[r2SCAN] RbYRuH6 in F-43m: ΔE_f = -0.4 eV/atom
[r2SCAN] AgLaRu2Ge2 in P4mm: ρ × λ parallel to the c axis = 84.62 10⁻¹⁶ Ω m²